DFT results

HSE06 ΔSCF predicts that a Si atom (bonded to 3 O at 1.62 to 1.66 Å and 1 Si at 2.47 Å; 1.3 Å from the defect's centre; 5.6 Å into the amorphous SiO2 from the interface) at an O vacancy (charge 0; 5.6 Å into the amorphous SiO2 from the interface) in a stack of SiO2 on Si0.75Ge0.25(001) strained to Si (remark: atoms' shifts narrowly missed their lab check; one small model of the interface; the alloy is an ordered stand-in; the frozen core made Si's shifts 12% too large in test molecules; includes this model's interface dipole) has a core-level Si 2p binding-energy shift (relative to the mean line inside the Si0.75Ge0.25 without the defect) of 3.76 eV.